* MnGe₂F₆ (space group P2₁/c, no. 14), (011) slab, a half-occupied layer of F termination above Ge, a half-occupied layer of F and GeF, from the bulk band edges: r2SCAN+U ionisation energy 6.79 eV
* Ti₂Pt₂AlSb (space group I4̄2d, no. 122), (112) slab, AlSb termination above Pt, from the bulk band edges: DFT (r2SCAN) ionisation energy 5.04 eV
* CaLaAl₃O₇ (space group P2₁, no. 4), (101̄) slab, O termination above CaAlO, from the bulk band edges: DFT (r2SCAN) ionisation energy 6.91 eV
* BaY2NiO5 (space group Immm), (011) surface, ending in half a plane of Ba over O, from the bulk band edges: r2SCAN+U ionisation energy 3.00 eV
* ordered SnTe₀.₅Se₁.₅ (space group Pm, no. 6), (201̄) slab, Se termination above Sn and Te, from the bulk band edges: r2SCAN+rVV10 ionisation energy 5.37 eV
* C₆H₄Cl₂CuN₂S (space group P2₁/m, no. 11), (010) slab, H termination above C, from the bulk band edges: r2SCAN+rVV10 ionisation energy 5.51 eV
* CrMoO₄F (space group P4/nmm, no. 129), (001) slab, CrO₄F termination above 2 Mo, from the bulk band edges: hybrid DFT (HSE06) ionisation energy 8.06 eV
* ordered FeSe₁.₅S₀.₅ (space group Pm, no. 6), (001) slab, Se termination above Fe and Se, from the bulk band edges: DFT (r2SCAN) ionisation energy 5.00 eV
* Sr₄AlRuO₈ (space group Cmmm, no. 65), (010) slab, 2 O termination above 2 Sr, from the bulk band edges: hybrid DFT (HSE06) ionisation energy 4.44 eV
* BaLa₂MnS₅ (space group I4/mcm, no. 140), (101) slab, a half-occupied layer of S termination above S and La, from the bulk band edges: hybrid DFT (HSE06) ionisation energy 5.95 eV
* Sr₄AlNbO₈ (space group P2₁/c, no. 14), (102) slab, O termination above Nb, from the bulk band edges: DFT (r2SCAN) ionisation energy 5.49 eV
* B₂CS (space group I4̄2d, no. 122), (102) slab, B termination above B₂C₂S₂, from the bulk band edges: hybrid DFT (HSE06) ionisation energy 5.94 eV
* rhombohedral YOF, (101̄1) slab, F termination above Y, from the bulk band edges: hybrid DFT (HSE06) ionisation energy 8.23 eV
* 2H-CuAlO₂ (space group P6₃/mmc, no. 194), (213̄0) slab, CuO₂ termination above 2 Al, from the bulk band edges: hybrid DFT (HSE06) ionisation energy 5.44 eV
* Na₄MgGe₂Se₆ (space group C2, no. 5), (001) slab, a half-occupied layer of Na termination above Se, from the bulk band edges: hybrid DFT (HSE06) ionisation energy 4.09 eV
* Na2CO3 (space group C2/m), (110) surface, ending in half a plane of Na over O, from the bulk band edges: hybrid DFT (HSE06) ionisation energy 5.35 eV